DFT results

We ran transition-state theory on r²SCAN+rVV10 on the reaction Si-Si + HCl → Si-Cl + H-Si of one molecule with one Si-Si bond in glassy SiO_x at x = 1.75 (Si40O70 structural model) (attack on Si bonded to 3 O and 1 Si at one representative 2.38 Å bond, displacing Si bonded to 3 O and 1 Si at 107°, 108° and 118° to the breaking bond) (remark: not checked against measurements; the glass is a bond-switching model; other bonds change too; no tunnelling or back reaction) and found that its log10 of the prefactor in s⁻¹ (including the zero-point term, 900 °C) is 12.3. We ran transition-state theory on r²SCAN+rVV10 on the reaction Si-O + H2S → Si-SH + H-O of one molecule with one Si-O bond in low-k organosilicate glass (SiCOH) with a 1:1 CH3:Si ratio (Si22C22O33H66 supercell) (one bond selected for low ETS, r = 1.63 Å, θ(Si–O–Si) = 132°, nearest neighbors of attacked Si: 3 O and 1 C, of leaving O: 2 Si) (remark: not checked against measurements; the glass is a bond-switching model; rough, as the saddle's unstable mode wasn't resolved; no tunnelling or back reaction) and found that its log10 of the prefactor in s⁻¹ (including the zero-point term, 25 °C) is 10.9, its log10 of the rate constant in s⁻¹ (once the molecule is beside the bond, 400 °C) is -2.0, its log10 of the rate per bond in s⁻¹ (in equilibrium with the gas at 1 bar, 400 °C) is -6.4, its log10 of the prefactor in s⁻¹ (including the zero-point term, 400 °C) is 11.3, its log10 of the rate constant in s⁻¹ (once the molecule is beside the bond, 900 °C) is 3.8 and its log10 of the rate per bond in s⁻¹ (in equilibrium with the gas at 1 bar, 900 °C) is -1.5. When the reaction P=O + H2 → P(H)-OH of one molecule with one P=O bond in PSG with a 1:8 P:Si atomic ratio (modeled as Si32P4O74) (at one 1.45 Å bond chosen for a low-energy saddle point, where the P under attack has 4 O neighbours and the O of the double bond has 1 P) is calculated with transition-state theory on r²SCAN+rVV10 (remark: not checked against measurements; the glass is a bond-switching model; other bonds change too; the highest of 2 saddles; a higher saddle may lie on the way; no tunnelling or back reaction), the log10 of the prefactor in s⁻¹ (including the zero-point term, 900 °C) is 11.3. When the reaction Si-O + CH3OH → Si-OCH3 + H-O of one molecule with one Si-O bond in Si36O75H6 model of amorphous SiO2 with a 1:6 OH-to-Si ratio (one typical bond, r = 1.64 Å, θ(Si–O–Si) = 132°, nearest neighbors of attacked Si: 4 O, of leaving O: 2 Si) is calculated with transition-state theory on r²SCAN+rVV10 (remark: not checked against measurements; the glass is a bond-switching model; leaves out any barrier to the bond's final parting; no tunnelling or back reaction), the log10 of the prefactor in s⁻¹ (including the zero-point term, 25 °C) is 11.9, the log10 of the rate constant in s⁻¹ (once the molecule is beside the bond, 400 °C) is -4.0, the log10 of the prefactor in s⁻¹ (including the zero-point term, 400 °C) is 10.9, the log10 of the rate constant in s⁻¹ (once the molecule is beside the bond, 900 °C) is 2.1 and the log10 of the prefactor in s⁻¹ (including the zero-point term, 900 °C) is 10.6.